DFT results

pyrite-type platinum diantimonide (Pa-3) by r2SCAN+rVV10 -> compression modulus 123 GPa